First-principles data

1. (benzene)(1,3-cyclohexadiene)ruthenium adsorbed on bare α-MoO3(010), coverage 0.77 per nm², intact: r2SCAN+rVV10 (remark: the program warned about an electronic state; the gap nearly closes, so it's sensitive to the cell and method) minimum nonbonded H(ads)···Mo(surf) distance 3.25 Å, largest Ru-C bond length change, adsorbed minus free molecule 0.058 Å, largest adsorption-induced change in C-C bond length -0.025 Å